HSEsol predicts that La4I2BrCl3 in Cm has a net magnetization of 0.00 μB/atom. r²SCAN predicts that Rb3Hg2F7 in I4/mmm has a net magnetization of 0.00 μB/atom. r²SCAN gives Lu3GeB in Pm-3m a net magnetization of 0.00 μB/atom. r²SCAN gives lithium magnesium nickel oxide (Li3MgNi4O8) in C2/m (remark: the magnetic order is undecided) a net magnetization of 0.31 μB/atom. r²SCAN+rVV10 predicts that LaPI in P21/c has a net magnetization of 0.00 μB/atom. PBE gives barium magnesium antimonide (Ba2MgSb2) in Ibam a net magnetization of 0.00 μB/atom. HSE06 gives bismuth oxide (BiO2) in P42/mnm a net magnetization of 0.00 μB/atom. r²SCAN gives lithium strontium magnesium phosphide (Li2SrMgP2) in P2/m a net magnetization of 0.00 μB/atom. r²SCAN predicts that barium copper silicide (BaCu2Si2) in I4/mmm has a net magnetization of 0.00 μB/atom. r²SCAN predicts that intermetallic Zr2IrAl3 in R-3m has a net magnetization of 0.00 μB/atom. rev-vdW-DF2 predicts that As2Te2S in C2 has a net magnetization of 0.00 μB/atom. HSE06 gives LaPTe in Cmmm a net magnetization of 0.00 μB/atom. r²SCAN gives LiBe6H13 in P21/c a net magnetization of 0.00 μB/atom. r²SCAN predicts that potassium silver lutetium selenide (KAgLu2Se4) in Imma has a net magnetization of 0.00 μB/atom. PBE+D3 predicts that P4O8 in C2/c has a net magnetization of 0.00 μB/atom. r²SCAN gives Ag3SbS4 in Cc a net magnetization of 0.00 μB/atom.